| Formula | System | Method | Remark | Square root of the second central moment of the full EPR spectrum due to In, Ga and H hyperfine interactions [mT] | Second-moment width √M2 of the full In, Ga and H ESR hyperfine envelope omitting the nucleus with the largest share of M2 [mT] | Participation ratio (PR) of the spin density as a fraction of a roughly 170-atom cell |
|---|---|---|---|---|---|---|
| amorphous InGaZnO4 of low density (4.75 g/cm³) | O vacancy (charge +1; the missing O was bonded to 1 Ga and 2 Zn; nearest metals Ga at 1.8 Å, Zn at 2.6 Å, Zn at 2.8 Å, In at 3.0 Å and Ga at 3.7 Å) | LAK on r2SCAN geometries | not checked against measurements; a learned potential made the glass; this form is never the stable one in HSE06 | 121.2 | 3.9 | 0.025 |